Computed values

| Formula | Space group | Functional | Calculated direct band gap [eV] |
|---|---|---|---|
| BaHfS3 | P63/mmc | r2SCAN | 0.90 |